DFT results

[GGA-PBEsol] F6 Mn1 Rb2 (space group Fm-3m), under biaxial strain of +1.6% in the (111) plane, other dimensions fixed: mean nearest-neighbour distance = 2.089 Å, shortest Mn–X distance (X in the first shell) = 1.822 Å, distance from Mn to its farthest first-shell neighbor = 1.822 Å
[GGA-PBE] Nb1 O6 Zr2 (space group I4/mmm), under biaxial strain of +3.6% in the (110) plane, other dimensions fixed: electronic density of states near the Fermi level (within about 0.2 eV) = 0.607 states/eV per atom, E_strain = 48.68 meV/atom, mean in-plane normal stress in the tension-positive convention = 18.75 GPa
[GGA-PBEsol] Ce2HfO6 (space group Immm): calculated density = 8.371 g/cm³, mean nearest-neighbour distance = 2.225 Å, a = 3.745 Å, cell length b = 5.276 Å, lattice parameter c = 11.14 Å, shortest Hf–X distance (X any atom) = 2.185 Å
[GGA-PBEsol] Ga2 S4 Zn1 (space group Ama2): calculated density = 3.823 g/cm³, a = 7.456 Å, cell length b = 7.449 Å, lattice parameter c = 10.42 Å; vs measured: Ga2 S4 Zn1 (defect chalcopyrite, I-4): density = 3.8 g/cm³ (structure uncertain)
[GW (G₀W₀@PBE)] Ga2 In1 P3 (space group Cm), uniaxially strained by +2.25% along [100]: calculated E_gap = 1.76 eV
[PBE+D3(BJ)] NaGaSSe (space group P3m1): electronic density of states near the Fermi level (within about 0.2 eV) = 0.582 states/eV per atom
[r²SCAN] Mg1 O5 Zn4 (space group Imm2), uniaxially strained by +2.4% along [010]: average electron effective mass = 0.23 m_e
[SevenNet-l3i5 (machine-learned potential)] Al3InP4 (space group P-43m), +1% biaxial strain in the (001) plane, other dimensions held: E_strain = 2.253 meV/atom, mean in-plane normal stress in the tension-positive convention = 1.593 GPa